Computed values

compound; system; theory; remark; transition level above valence band of amorphous La2O3 (0/-1) [eV]
H_i point defect near the interface of a-La₂O₃ on a-SiO₂; d = 3.0 Å from interface 2 into a-La₂O₃, first shell: 1 La / 1 O (charge +1), 3 La (charge -1); r2SCAN; "one site in one model; a metastable level in HSE06; the H stays a proton, with its electrons on the stack's own atoms; not converged with the cell's size; its depth differs with its charge; the same calculation in HSE06 missed its lab check"; 0.70